DFT results

r2SCAN run on Zr2Al [Cmcm] finished: Debye temperature from elastic wave velocities = 390.6 K